Computed values

With r2SCAN meta-GGA, we obtain for Sr3LaNb3O12 (space group R3) a mean on site force constant (Sr) of 109 N/m, a mean on site force constant (La) of 164 N/m, a mean on site force constant (Nb) of 526 N/m and a mean on site force constant (O) of 193 N/m. Calculations on K$_{2}$Mg$_{3}$Cl$_{8}$ (space group C2/m) with r2SCAN+rVV10 yield a mean on site force constant (K) of 37 N/m, a mean on site force constant (Mg) of 92 N/m and a mean on site force constant (Cl) of 66 N/m. With r2SCAN meta-GGA, we obtain for T′-Pr2CuO4 (space group I4/mmm) a mean on site force constant (Pr) of 223 N/m, a mean on site force constant (Cu) of 172 N/m and a mean on site force constant (O) of 145 N/m. Calculations on CsPrZnTe$_{3}$ (space group Cmcm) with r2SCAN+rVV10 yield a mean on site force constant (Cs) of 25 N/m, a mean on site force constant (Pr) of 96 N/m, a mean on site force constant (Zn) of 65 N/m and a mean on site force constant (Te) of 80 N/m. With r2SCAN meta-GGA, we obtain for EuFe4P12 (space group Im-3) a mean on site force constant (Eu) of 112 N/m, a mean on site force constant (Fe) of 302 N/m and a mean on site force constant (P) of 200 N/m. Calculations on Y$_{3}$SbO$_{7}$ (space group P$\bar{1}$) with r2SCAN meta-GGA yield a mean on site force constant (Y) of 229 N/m, a mean on site force constant (Sb) of 592 N/m and a mean on site force constant (O) of 202 N/m. With r2SCAN meta-GGA, we obtain for BaAl$_{2}$(P$_{2}$O$_{7}$)$_{2}$ (space group P$\bar{1}$) a mean on site force constant (Ba) of 93 N/m, a mean on site force constant (Al) of 307 N/m, a mean on site force constant (P) of 1064 N/m and a mean on site force constant (O) of 393 N/m. With r2SCAN+U, we obtain for GaMoO4 (space group I41md) a mean on site force constant (Ga) of 259 N/m, a mean on site force constant (Mo) of 510 N/m and a mean on site force constant (O) of 241 N/m. Calculations on Tb$_{5}$O$_{4}$(SeO$_{3}$)$_{2}$Cl$_{3}$ (space group C2/m) with r2SCAN meta-GGA yield a mean on site force constant (Tb) of 220 N/m, a mean on site force constant (Se) of 532 N/m, a mean on site force constant (Cl) of 54 N/m and a mean on site force constant (O) of 214 N/m. With r2SCAN+rVV10, we obtain for ZnMnCr$_{4}$Te$_{8}$ (space group F$\bar{4}$3m) a mean on site force constant (Zn) of 74 N/m, a mean on site force constant (Mn) of 99 N/m, a mean on site force constant (Cr) of 142 N/m and a mean on site force constant (Te) of 114 N/m. Calculations on Sr(PF$_{6}$)F (space group P$\bar{1}$) with r2SCAN meta-GGA yield a mean on site force constant (Sr) of 116 N/m, a mean on site force constant (P) of 878 N/m and a mean on site force constant (F) of 210 N/m. Calculations on Zn$_{3}$BeO$_{4}$ (space group I$\bar{4}$2m) with r2SCAN meta-GGA yield a mean on site force constant (Zn) of 185 N/m, a mean on site force constant (Be) of 219 N/m and a mean on site force constant (O) of 233 N/m. Calculations on Na$_{2}$SeO$_{4}$ (sodium selenate) (space group Fddd) with r2SCAN meta-GGA yield a mean on site force constant (Na) of 49 N/m, a mean on site force constant (Se) of 976 N/m and a mean on site force constant (O) of 261 N/m. Calculations on Na$_{2}$PdH$_{4}$ (space group I4/mmm) with r2SCAN meta-GGA yield a mean on site force constant (Na) of 34 N/m, a mean on site force constant (Pd) of 315 N/m and a mean on site force constant (H) of 82 N/m. With r2SCAN+rVV10, we obtain for CaC2S2O6F6 (space group R-3) a mean on site force constant (Ca) of 147 N/m, a mean on site force constant (C) of 772 N/m, a mean on site force constant (S) of 1260 N/m, a mean on site force constant (O) of 389 N/m and a mean on site force constant (F) of 281 N/m. With r2SCAN+rVV10, we obtain for CsGdZnTe$_{3}$ (space group Cmcm) a mean on site force constant (Cs) of 26 N/m, a mean on site force constant (Gd) of 99 N/m, a mean on site force constant (Zn) of 71 N/m and a mean on site force constant (Te) of 84 N/m. Calculations on SrRh$_{4}$Si$_{3}$ (space group P4/mmm) with r2SCAN meta-GGA yield a mean on site force constant (Sr) of 98 N/m, a mean on site force constant (Rh) of 221 N/m and a mean on site force constant (Si) of 183 N/m. Calculations on YCl$_{3}$ (yttrium chloride) (space group C2/m) with r2SCAN+rVV10 yield a mean on site force constant (Y) of 170 N/m and a mean on site force constant (Cl) of 72 N/m. Calculations on Gd$_{3}$AuO$_{6}$ (space group P$\bar{1}$) with r2SCAN meta-GGA yield a mean on site force constant (Gd) of 214 N/m, a mean on site force constant (Au) of 454 N/m and a mean on site force constant (O) of 176 N/m. Calculations on τ-Co$_{20}$Al$_{3}$B$_{6}$ with r2SCAN meta-GGA yield a mean on site force constant (Co) of 199 N/m, a mean on site force constant (Al) of 130 N/m and a mean on site force constant (B) of 171 N/m. Calculations on SrSi(BO$_{3}$)$_{2}$ (space group R$\bar{3}$) with r2SCAN meta-GGA yield a mean on site force constant (Sr) of 114 N/m, a mean on site force constant (Si) of 465 N/m, a mean on site force constant (B) of 640 N/m and a mean on site force constant (O) of 383 N/m. Calculations on EuOs$_{2}$P$_{2}$ (space group I4/mmm) with r2SCAN meta-GGA yield a mean on site force constant (Eu) of 66 N/m, a mean on site force constant (Os) of 291 N/m and a mean on site force constant (P) of 221 N/m. With r2SCAN+U, we obtain for inverse spinel cobalt gallate (space group Imma) a mean on site force constant (Co) of 228 N/m, a mean on site force constant (Ga) of 291 N/m and a mean on site force constant (O) of 228 N/m. Calculations on SNAS (Sr$_{3}$Al$_{3}$NbSi$_{2}$O$_{14}$) with r2SCAN meta-GGA yield a mean on site force constant (Sr) of 112 N/m, a mean on site force constant (Al) of 419 N/m, a mean on site force constant (Nb) of 495 N/m, a mean on site force constant (Si) of 756 N/m and a mean on site force constant (O) of 283 N/m. With r2SCAN meta-GGA, we obtain for θ-alumina a mean on site force constant (Al) of 386 N/m and a mean on site force constant (O) of 307 N/m. With r2SCAN meta-GGA, we obtain for KScH$_{2}$As$_{2}$O$_{8}$ (space group C2/c) a mean on site force constant (K) of 35 N/m, a mean on site force constant (Sc) of 261 N/m, a mean on site force constant (H) of 230 N/m, a mean on site force constant (As) of 814 N/m and a mean on site force constant (O) of 306 N/m. With r2SCAN+rVV10, we obtain for Cs$_{2}$SiS$_{3}$ (space group C2/m) a mean on site force constant (Cs) of 29 N/m, a mean on site force constant (Si) of 305 N/m and a mean on site force constant (S) of 133 N/m. With r2SCAN+rVV10, we obtain for cubic perovskite cesium cadmium chloride a mean on site force constant (Cs) of 24 N/m, a mean on site force constant (Cd) of 93 N/m and a mean on site force constant (Cl) of 50 N/m. Calculations on Ba$_{4}$Mn$_{3}$O$_{10}$ (space group Cmce) with r2SCAN+U yield a mean on site force constant (Ba) of 105 N/m, a mean on site force constant (Mn) of 440 N/m and a mean on site force constant (O) of 177 N/m. With r2SCAN+rVV10, we obtain for ordered In$_{0.75}$Ga$_{0.25}$Sb (space group P$\bar{4}$3m) a mean on site force constant (In) of 115 N/m, a mean on site force constant (Ga) of 111 N/m and a mean on site force constant (Sb) of 135 N/m. Calculations on KBe$_{2}$(BO$_{3}$)F$_{2}$ (KBBF) (space group R32) with r2SCAN meta-GGA yield a mean on site force constant (K) of 33 N/m, a mean on site force constant (Be) of 296 N/m, a mean on site force constant (B) of 691 N/m, a mean on site force constant (O) of 425 N/m and a mean on site force constant (F) of 128 N/m. With r2SCAN meta-GGA, we obtain for ordered Mg$_{0.75}$Zn$_{0.25}$O (space group Pm$\bar{3}$m) a mean on site force constant (Mg) of 181 N/m, a mean on site force constant (Zn) of 160 N/m and a mean on site force constant (O) of 184 N/m.